Computed values

Na<sub>3</sub>Fe<sub>2</sub>Br<sub>8</sub> (No. 12) was studied in r2SCAN+U+rVV10, where its m(Fe) equals 3.75 μ_B.